DFT results

formula & symmetry & method & remark & energy of mixing from Pd4Cu and Ni4Cu in the I4/mmm structure [meV/atom] \\
\hline
Ni$_2$Pd$_2$Cu & Cmcm & LDA & doubtful: it includes the strain energy of another functional's geometry & 54.39 \\